Simulation summary

acetylacetone (enol) adsorbed on fluorinated monoclinic HfO2(-111), with 18.3 F per nm², associative (non-dissociative) adsorption at 0.76 nm⁻²; r²SCAN+rVV10 (remark: the surface is metastable, as it has a lower form; a bond of the surface opens); shortest bond from adsorbate O to surface Hf 1.98 Å; shortest hydrogen bond (O-H···F, from the adsorbate's H to the acceptor) 1.75 Å; largest change in O-H bond length on adsorption -0.046 Å; largest change in C-O bond length on adsorption 0.041 Å; largest change in C-C bond length on adsorption -0.034 Å